compound & symmetry & system & theory & result & experimental value \\
\hline
ordered Ge$_{0.25}$Si$_{0.75}$O$_2$ & C2 & biaxial ε$_∥$ = -2%, (001) plane & DFT-PBEsol & cell length a 6.939 Å; b 6.931 Å; lattice parameter c 6.971 Å; crystallographic density D$_x$ 2.822 g/cm³; average nearest-neighbor distance ⟨d$_{NN}$⟩ 1.645 Å; shortest O–neighbor distance in the first coordination shell 1.630 Å & - \\
Ag & Fm-3m & +1.5% uniaxial strain along [110] & DFT-PBEsol & crystallographic density D$_x$ 10.77 g/cm³; average nearest-neighbor distance ⟨d$_{NN}$⟩ 2.854 Å; shortest Ag–neighbor distance in the first coordination shell 2.854 Å; longest Ag bond length in the first coordination shell 2.908 Å; mean ε$_{trans}$ -0.684 % & unstrained Ag (cubic close-packed, Fm-3m): density = 10.5 g/cm³ \\